crystal & symmetry & case & theory & result \\
\hline
tantalum & Im-3m & kink in the [001]-directed step bounding the (110) terrace, unreconstructed, from the vicinal (10 5 -1) surface with kinks 8.2 Å apart and terraces 7.0 Å wide, for the Ta atom with 9 neighbours within 3.41 Å & PBEsol & z − z_bulk (z along the outward normal of the vicinal surface) -0.16 Å; average change from bulk in the lengths of bonds to neighboring atoms -2.2 %; εd − EF (occupied states only) -1.58 eV \\
rhodium silicide(1 0 0) surface & P2_13 & B20 structure, 18.7 Å slab, relaxed in the 1×1 cell, cut between atomic planes 1.43 Å apart, with Rh and Si outermost on both sides, for the Si atom 2.24 Å below the outermost atom & r²SCAN & atomic displacement along the outward surface normal from the bulk-truncated position 0.00 Å; lateral displacement relative to the bulk-terminated position 0.00 Å; partial charge from Bader analysis 0.98 e; closest Si-Rh contact 2.408 Å \\
nickel & Fm-3m & [011] step on the (100) surface, unreconstructed, one layer high, from the vicinal (11 -1 1) surface with terraces 13.5 Å wide, for the Ni atom with 7 neighbours within 2.94 Å & PBEsol & z − z_bulk (z along the outward normal of the vicinal surface) -0.11 Å; average change from bulk in the lengths of bonds to neighboring atoms -1.9 %; εd − EF (occupied states only) -1.67 eV; magnetic moment on the atom 0.74 Bohr magnetons \\
Pt3Ti & Pm-3m & (100) surface, L12 structure, 15.7 Å slab, relaxed in the 1×1 cell, cut between atomic planes 1.96 Å apart, with Pt and Ti outermost on one side and Pt on the other, on the side cut with Pt outermost, for the Ti atom 1.72 Å below the outermost atom & r²SCAN & atomic displacement along the outward surface normal from the bulk-truncated position 0.13 Å; lateral displacement relative to the bulk-terminated position 0.00 Å; partial charge from Bader analysis 1.69 e; closest Ti-Pt contact 2.607 Å \\